* one Ca atom on free-standing pristine monolayer GaSe: HSE06+rVV10 on r2SCAN+rVV10 geometries (remark: the same calculation in r2SCAN+rVV10 missed its lab check) E_bind at the most favourable binding site, free-atom reference, positive when bound 1.49 eV, transition-state energy relative to the isolated atom, for passage through the sheet -0.12 eV
* one In atom on free-standing monolayer 1H-MoSe2 with two neighbouring empty Se columns: r2SCAN+rVV10 (remark: this method missed its lab check) E_bind at the most favourable binding site, free-atom reference, positive when bound 2.74 eV, transition-state energy relative to the isolated atom, for passage through the sheet -2.13 eV, energy at the most stable site relative to bulk In -0.10 eV, saddle-point energy for In permeation through the sheet, relative to bulk In 0.52 eV, energy change from an adatom on the pristine sheet to the most stable site -1.53 eV, ΔETS for passing through the sheet (ref. adatom on pristine sheet) -0.92 eV
* lone ruthenium (Ru) atom on free-standing pristine monolayer 1H-WSe2, lattice stretched 6% in both in-plane directions: RPBE on r2SCAN+rVV10 geometries (remark: the same calculation in r2SCAN+rVV10 missed its lab check) E_bind at the most favourable binding site, free-atom reference, positive when bound 2.98 eV, transition-state energy relative to the isolated atom, for passage through the sheet -1.86 eV
* single tin atom on free-standing graphene with a divacancy whose 4 rim carbons each carry one H: HSE06+rVV10 on r2SCAN+rVV10 geometries (remark: the same calculation in r2SCAN+rVV10 missed its lab check) E_bind at the most favourable binding site, free-atom reference, positive when bound 1.31 eV, transition-state energy relative to the isolated atom, for passage through the sheet 1.59 eV, energy change from an adatom on the pristine sheet to the most stable site -0.85 eV, ΔETS for passing through the sheet (ref. adatom on pristine sheet) 2.04 eV
* one Bi atom on unsupported monolayer h-BN with one missing N atom: RPBE on r2SCAN+rVV10 geometries (remark: the same calculation in r2SCAN+rVV10 missed its lab check) E_bind at the most favourable binding site, free-atom reference, positive when bound 2.75 eV, transition-state energy relative to the isolated atom, for passage through the sheet 5.09 eV, energy change from an adatom on the pristine sheet to the most stable site -2.87 eV, ΔETS for passing through the sheet (ref. adatom on pristine sheet) 4.97 eV
* one Au atom on free-standing monolayer 1H-WSe2 with two neighbouring empty Se columns: r2SCAN+rVV10 (remark: this method missed its lab check) E_bind at the most favourable binding site, free-atom reference, positive when bound 3.41 eV, transition-state energy relative to the isolated atom, for passage through the sheet -2.30 eV, energy at the most stable site relative to bulk Au 0.40 eV, saddle-point energy for Au permeation through the sheet, relative to bulk Au 1.51 eV, energy change from an adatom on the pristine sheet to the most stable site -2.46 eV, ΔETS for passing through the sheet (ref. adatom on pristine sheet) -1.35 eV
* single cesium adatom on suspended monolayer PtSe2 (1T polytype) without defects: RPBE on r2SCAN+rVV10 geometries (remark: the same calculation in r2SCAN+rVV10 missed its lab check) E_bind at the most favourable binding site, free-atom reference, positive when bound 1.55 eV
* single Ru atom on free-standing 1L 1H-MoS2 with one S vacancy in the upper face at ε = +6% (biaxial tension): HSE06+rVV10 on r2SCAN+rVV10 geometries (remark: the same calculation in r2SCAN+rVV10 missed its lab check) E_bind at the most favourable binding site, free-atom reference, positive when bound 4.82 eV, transition-state energy relative to the isolated atom, for passage through the sheet -4.49 eV, energy change from an adatom on the pristine sheet to the most stable site -1.80 eV, ΔETS for passing through the sheet (ref. adatom on pristine sheet) -1.47 eV
* cubic Cu in Fm-3m, Ru_Cu-O_i pair, supercell of 108 sites, pair distance 3.09 Å, 3 shared host neighbours, O with 6 neighbouring Cu: PBEsol on rescaled r2SCAN geometries (remark: not checked against measurements) binding energy Eb (positive values indicate an attractive interaction) -0.118 eV
* one Pd atom on free-standing graphene with a Stone-Wales defect: RPBE on r2SCAN+rVV10 geometries (remark: the same calculation in r2SCAN+rVV10 missed its lab check) E_bind at the most favourable binding site, free-atom reference, positive when bound 1.11 eV, energy change from an adatom on the pristine sheet to the most stable site -0.46 eV
* Na adatom on freestanding h-BN monolayer with a B vacancy, biaxially stretched by 4%: RPBE on r2SCAN+rVV10 geometries (remark: the same calculation in r2SCAN+rVV10 missed its lab check) E_bind at the most favourable binding site, free-atom reference, positive when bound 3.73 eV, transition-state energy relative to the isolated atom, for passage through the sheet -1.24 eV, energy change from an adatom on the pristine sheet to the most stable site -3.76 eV, ΔETS for passing through the sheet (ref. adatom on pristine sheet) -1.27 eV
* one Fe atom on a free-standing pristine WSe2 monolayer with the trigonal prismatic 1H structure: HSE06+rVV10 on r2SCAN+rVV10 geometries (remark: the same calculation in r2SCAN+rVV10 missed its lab check) E_bind at the most favourable binding site, free-atom reference, positive when bound 0.35 eV
* one Mo atom on unsupported monolayer h-BN with one missing N atom: HSE06+rVV10 on r2SCAN+rVV10 geometries (remark: the same calculation in r2SCAN+rVV10 missed its lab check) E_bind at the most favourable binding site, free-atom reference, positive when bound 3.72 eV, transition-state energy relative to the isolated atom, for passage through the sheet -0.42 eV, energy change from an adatom on the pristine sheet to the most stable site -3.49 eV, ΔETS for passing through the sheet (ref. adatom on pristine sheet) -0.19 eV
* one Ta atom on free-standing monolayer h-BN with a six-atom hole (one ring): HSE06+rVV10 on r2SCAN+rVV10 geometries (remark: the same calculation in r2SCAN+rVV10 missed its lab check) E_bind at the most favourable binding site, free-atom reference, positive when bound 8.03 eV, energy change from an adatom on the pristine sheet to the most stable site -7.35 eV
* lone copper (Cu) atom on free-standing pristine monolayer h-BN, lattice stretched 4% in both in-plane directions: r2SCAN+rVV10 (remark: this method missed its lab check) E_bind at the most favourable binding site, free-atom reference, positive when bound 0.67 eV, transition-state energy relative to the isolated atom, for passage through the sheet 4.43 eV, energy at the most stable site relative to bulk Cu 3.47 eV, saddle-point energy for Cu permeation through the sheet, relative to bulk Cu 8.57 eV
* tetragonal CuAl2 in I4/mcm, Ti_Al-C_i pair, θ phase structure, 96-site supercell, 2.01 Å apart, sharing 2 host neighbours, C beside 2 Al and 2 Cu: PBEsol on rescaled r2SCAN geometries (remark: not checked against measurements; the interaction reaches far, so further shells and periodic images may matter) binding energy Eb (positive values indicate an attractive interaction) 0.258 eV